compound & space group & system & theory & remark & result \\
\hline
w-InN & - & $\mathrm{As_{N}}$, direction-averaged, at a neutral defect density of 1e20 cm^-3 & HSE06 (partly with r2SCAN force constants) + T-matrix and Boltzmann transport & the same calculation in r2SCAN missed its lab check & lattice contribution to the thermal conductivity at 200 K 88.3 W/m-K; lattice contribution to the thermal conductivity at 400 K 49.5 W/m-K; lattice contribution to the thermal conductivity at 600 K 34.5 W/m-K \\
cubic MgZn$_{3}$Se$_{4}$ (magnesium zinc selenide) & P-43m & $\mathrm{Ba_{Zn}}$, ordered phase of the alloy & DFT-r2SCAN & - & Bader charge on Ba for defect charge state q = 0 1.43 e \\
h-BN & P6$_{3}$/mmc & nearest-neighbor $\mathrm{Mg_{B}}$–$\mathrm{V_{N}}$ pair, at the measured lattice, charge -1, spin 1/2, about Cs symmetry, nucleus: N with 3 B at 1.44 to 1.45 Å, 3.48 Å from the atom with the most spin, mean of 2 alike & DD-PBE0 on HSE06 geometries & - & isotropic ¹⁴N hfcc 2.74 MHz; axial part b of the ¹⁴N hyperfine interaction (A∥ = a$_{iso}$ + 2b) 0.59 MHz; C$_{Q}$(¹⁴N) -0.16 MHz; spin density integrated over the atom's Voronoi cell 0.015 electrons \\
bare diamond(100), with symmetric dimers (2×1) & - & simulation cell with a 1.01 nm² cross-section parallel to the surface & HSE06//r2SCAN+rVV10 & r2SCAN+rVV10's magnetism here may be an artefact & energy of the highest occupied electronic state in the slab's upper half, with the vacuum level at zero -6.35 eV; E$_{LUMO}$ − E$_{vac}$ for the upper half of the slab -3.80 eV \\